When AlH3(N(CH3)3) adsorbed on Al-terminated Al3Ta(110) precovered with 7.2 Br per nm² (supercell area of 1.4 nm²) is calculated with rev-vdW-DF2 (remark: the surface itself rearranges; the layer has a lower arrangement that the search missed; may include a further rebuilding of the surface), the shortest H-Al distance (adsorbate H, surface Al) is 1.81 angstrom, the Al-N bond length of the adsorbed species is 2.04 angstrom, the C-N bond length of the adsorbed species is 1.49 angstrom and the maximum Al-H bond length within the adsorbate is 1.72 angstrom.